DFT results

Within PBEsol on HSE06 geometries, substitutional Sn on the Ga site paired with substitutional Fe on the Ga site (SnGa–FeGa) in wurtzite GaN (charge +1, spin 5/2, about Cs symmetry, nucleus: Ga with 4 N at 1.92 to 1.97 Å, 3.23 Å from the atom with the most spin, mean of 2 alike) (remark: the sign means little, as η is near 1) is found to have a nuclear quadrupole coupling constant (NQCC) of gallium-69 of 8.98 MHz.